Simulation summary

Q: What does hybrid DFT (HSE06) give for the (10-10) CoMoAs2 surface [P6_3/mmc] (14.8 Å thick)?
A: The calculated band gap is 0.00 eV.

Task: estimate the evGW0@r2SCAN result for AgIrTe2 [R-3m] (remark: doubtful: the step to a band edge, which was taken from another method's bands, may not hold here).
Answer: calculated band gap 0.96 eV

Q: What does hybrid DFT (HSE06) give for BaSrNH [Cm]?
A: The calculated band gap is 2.69 eV.

Q: What does SCAN give for the (110) surface of Ga2PBi [I-42d] (10.4 Å film)?
A: The calculated band gap is 0.68 eV.

Q: What does DFT (PBEsol) give for NaTbSe2 [R-3m]?
A: The calculated band gap is 0.19 eV.

Q: What does mBEEF give for PtSe [P6_3/mmc]?
A: The calculated band gap is 0.00 eV.

Task: estimate the hybrid DFT (HSE06) result for the (101) Nb4SiBi2 surface [I4/mcm] (11.1 Å thick).
Answer: calculated band gap 0.00 eV

Task: estimate the M08-HX result for B4PAsSb2 [R3m].
Answer: calculated band gap 3.04 eV

Task: estimate the DFT (r2SCAN) result for MnPt8 [I4/mmm].
Answer: calculated band gap 0.00 eV

Q: What does HISS give for La2YNi2B2N3 [I4/mmm]?
A: The calculated band gap is 0.00 eV.

Task: estimate the HISS result for the (100) SrAu3Si2 surface [C2/m] (7.3 Å thick).
Answer: calculated band gap 0.00 eV

Task: estimate the hybrid DFT (HSE06) result for SrHfP2 [R3m].
Answer: calculated band gap 0.00 eV

Q: What does rev-vdW-DF2 give for the (100) TaW2B4 surface [Immm] (7.7 Å thick)?
A: The calculated band gap is 0.00 eV.

Q: What does vdW-DF-C09 give for a sheet of TiSnSe4 [C2/m] (2 layers)?
A: The calculated band gap is 0.00 eV.

Q: What does ωB97X give for silicon monosulfide (SiS) [Imma]?
A: The calculated band gap is 5.43 eV.

Q: What does DFT (PBEsol) give for the (010) CuZn3Ga surface [Cmcm] (11.5 Å thick)?
A: The calculated band gap is 0.00 eV.

Task: estimate the DFT (LDA) result for Ba4Ti4P7N [I-42m].
Answer: calculated band gap 0.00 eV

Q: What does hybrid DFT (HSE06) give for Ag4Al3 [Immm]?
A: The calculated band gap is 0.00 eV.

Task: estimate the r2SCAN+rVV10 result for the (010) Sr3Cu2Ge3 surface [Cmcm] (11.4 Å thick).
Answer: calculated band gap 0.00 eV

When ZnSnO3 (phase not stated) is measured, the band gap is 3.5 eV (1e+20 carriers per cm³).
Q: What does WC give for zinc metastannate (ZnSnO3) [Pnma]?
A: The calculated band gap is 1.31 eV.

Q: What does hybrid DFT (HSE06) give for PdTl2Cl6 [Fm-3m] (remark: doubtful: two programs disagree under PBEsol)?
A: The calculated band gap is 2.26 eV.

Task: estimate the TASK result for Al2SbBi [I-42d].
Answer: calculated band gap 1.89 eV

Task: estimate the hybrid DFT (HSE06) result for the (11-20) surface of Zr2Mo2C3 [R3m] (4.7 Å film).
Answer: calculated band gap 0.00 eV

Task: estimate the DFT (r2SCAN) result for Ag5ZnAs [P4/mmm].
Answer: calculated band gap 0.00 eV